{"compound": "a-InGaO (In:Ga = 1:2)", "system": "O atom (neighbours Ga at 1.80 Å (which has 3 O), Ga at 1.89 Å (4 O); 1.94 Å from the defect) at an O vacancy with one H 3.7 Å away (charge 0; as H on metal; the missing O was bonded to 3 Ga; the metals nearest to the vacant site are Ga at 1.8 Å, Ga at 1.9 Å, In at 2.7 Å, Ga at 2.9 Å and Ga at 3.8 Å)", "method": "DFT (r2SCAN)", "remark": "a learned potential made the glass; this form is never the stable one in HSE06", "site-projected s spin magnetisation (PAW sphere) [electrons]": 0.010, "p component of the local spin magnetization in the PAW sphere [electrons]": 0.051}